{"compound": "β-gallium sesquioxide", "system": "interstitial W atom (Wᵢ)", "method": "DD-RSH-CAM", "remark": "a lower state may be missing; spin-orbit coupling matters here, and is left out; less sure for a partly filled d or f shell; a charge may not be stable; the host's gap may be too wide; this method missed its lab check", "(+4/+3) charge transition level above the VBM [eV]": 4.34, "(+4/+3) charge transition level below the CBM [eV]": 1.41, "(+3/+2) charge transition level above the VBM [eV]": 4.38, "(+3/+2) charge transition level below the CBM [eV]": 1.36}
{"compound": "gaseous MoOCl(OiPr)⁻", "system": "doublet, anion of: chloro(isopropoxo)oxomolybdenum", "method": "ωB97X-D3(BJ)", "Hirshfeld spin population ρ_spin(Cl)": 0.06, "Hirshfeld spin population (Nα − Nβ) of the iPrO moiety": 0.05}
{"compound": "a free-standing (-101) film of 8 cation layers cut from monoclinic (P21/c) HfO2", "system": "with 3 HCl taken up on each face per 35 Å² cell", "method": "r2SCAN+rVV10", "remark": "the same calculation in HSE06 missed its lab check; some molecules are loosely bound and turn easily; sensitive to the arrangement of H; the k-mesh can miss a band edge", "IE from the bulk valence band edge (two-face mean) [eV]": 7.99}
{"compound": "alpha-aluminum(III) oxide", "space_group": "R3̄c", "system": "Cl–Si complex (Cl_O–Si_Al), charge 0, atom: Si with 3 O at 1.71 to 1.74 Å, part of the defect", "method": "r2SCAN ΔSCF", "remark": "such values missed their lab check; the frozen core may make Si's shifts 10 to 20% too large", "Si 2p core-level shift with respect to Si_Al in the +1 charge state [eV]": -3.14, "Si 2p initial-state CLS vs. Si_Al (q = +1) [eV]": -3.06, "final-state relaxation contribution to the Si 2p BE shift (reference: Si on the Al sublattice at charge +1) [eV]": -0.08}
{"compound": "hydrogen interstitial (H_i) in a-In-Ga-Zn-O with In:Ga:Zn = 2:2:1", "method": "HISS", "remark": "a learned potential made the glass; not checked against measurements; leaves out levels buried in the valence band; some of its traps are shallow in r2SCAN, and may ionise in a larger cell", "standard deviation over sites of the filled Kohn-Sham defect level (charge -1, as a hydroxyl beside two trapped electrons) [eV]": 0.36}
{"compound": "Nb-substituted orthorhombic Pca2_1 Hf₀.₅Zr₀.₅O₂ (Nb on 12.5% of cation sites) compensated by vacancies on 3.12% of cation sites", "system": "stress-free, one quasi-random Zr14Hf13Nb4O64 cell, single domain, axis 1 the long one and 3 along the polarization as counted from fluorite", "method": "LDA", "remark": "not checked against measurements", "piezoelectric tensor element e33 [C/m²]": -1.50, "piezoelectric tensor element e31 [C/m²]": -1.50, "piezoelectric tensor element e32 [C/m²]": -1.52, "piezoelectric tensor element e15 [C/m²]": -0.20, "piezoelectric tensor element e24 [C/m²]": 0.63}
{"compound": "silyl-transfer reaction WF₆ + SiHCl₃ → W(SiCl₃)F₅ + HF in the gas phase", "method": "PBE0-D3(BJ)//ωB97X-D3(BJ)", "remark": "not checked against measurements", "enthalpy of reaction at 298 K [kJ mol⁻¹]": 159.1}
{"compound": "amorphous InGaZnO4 of low density (5.24 g/cm³)", "system": "Zn atom (bonded to 4 O at 1.94 to 2.10 Å) (the higher in coupling of 2 such), defect-free, quenched sample 6", "method": "r2SCAN with semicore states", "remark": "such values missed their lab check; a learned potential made the glass", "C_Q (e²qQ/h) of ⁶⁷Zn [MHz]": 27.9}
{"compound": "gaseous SiH3Cl", "system": "name: chlorosilane", "method": "PBE0-D3(BJ)//ωB97X-D3(BJ)", "remark": "this method's mean absolute error is over its lab check's limit; the ion is at best metastable", "EA (adiabatic) [eV]": -0.20}
{"compound": "Zr₂Al₂O₇ with an amorphous structure", "system": "reaction Al-O + H2O → Al-OH + H-O of one molecule with one Al-O bond, at one 1.81 Å bond picked as typical, with the attacked Al bonded to 5 O, and the leaving O to 1 Al and 2 Zr at angles of 112° and 133° to the bond, in the product", "method": "r2SCAN+rVV10", "remark": "a learned potential made the glass; other bonds change too; the attacked bond doesn't fully break", "Bader charge on Al at the site of attack [e]": 2.51, "Bader charge on the leaving O atom [e]": -1.42, "net Bader charge on the reacting molecule's O [e]": -1.53, "transferred-H Bader charge [e]": 0.65}
{"compound": "gas-phase dissociation Re(O)Me⁻ → ReMe + O⁻", "method": "ωB97M-V//ωB97X-D3(BJ)", "remark": "not checked against measurements; includes a large, rough spin-orbit shift; a ground state's spin is unsure", "dissociation energy at 0 K [eV]": 5.94}
{"compound": "reaction SiF* → F* + Si* on Si/Ti-terminated Ti5Si3(0001)", "method": "r2SCAN+rVV10//rev-vdW-DF2", "remark": "not checked against measurements; run without spin, with rev-vdW-DF2's change with spin added; the program warned about an electronic state", "energy of reaction with all species adsorbed separately [eV]": -1.33}
{"compound": "amorphous mixed oxide of indium, gallium and zinc in the atomic proportions 1:3:6", "system": "Zn atom (bonded to 4 O; 3.37 Å from the defect) at interstitial H (charge +1; as a hydroxyl; nearest metals Ga at 2.4 Å, Zn at 2.4 Å, Zn at 2.6 Å, Ga at 3.2 Å and Zn at 3.4 Å)", "method": "HSE06 on r2SCAN geometries", "remark": "such values missed their lab check; a learned potential made the glass", "C_Q (e²qQ/h) of ⁶⁷Zn [MHz]": 19.6}
{"compound": "amorphous mixed oxide of indium, gallium and zinc in the atomic proportions 1:3:2", "system": "O atom (bonded to 1 Ga and 3 Zn; 3.46 Å from the defect) at interstitial H (charge -1; as a hydroxyl; nearest metals Zn at 2.3 Å, Ga at 2.4 Å, Ga at 2.4 Å, In at 2.8 Å and In at 3.2 Å)", "method": "r2SCAN", "remark": "such values missed their lab check; a learned potential made the glass; metals trap two of the electrons, and in HSE06 such forms are almost never as stable as charge +1; includes a lasting rearrangement of the glass", "oxygen-17 quadrupolar coupling C_Q [MHz]": -2.64, "asymmetry ηQ of the quadrupole coupling tensor": 0.33}
{"compound": "Ta(111)/wz-AlN(0001)/Ta(111) heterostructure under short-circuit conditions", "system": "8 cation planes thick, bcc Ta strained to fit the film, abrupt single-domain model", "method": "LDA on r2SCAN+rVV10 geometries", "remark": "the same calculation in HSE06 missed its lab check; an electrode reconstructed", "Φn (P pointing away from the interface) [eV]": 2.20, "electron barrier Φe at the interface with positive bound polarization charge [eV]": 2.23, "hole Schottky barrier height with polarization pointing away from the interface [eV]": 2.13, "hole Schottky barrier height with polarization pointing toward the interface [eV]": 2.09}
{"compound": "4H-SiC", "space_group": "P63mc", "system": "interstitial C, 4H polytype, charge -1, Cs symmetry", "method": "r2SCAN", "d(C–C) at the defect [Å]": 1.430, "total spin magnetic moment [μB]": 1}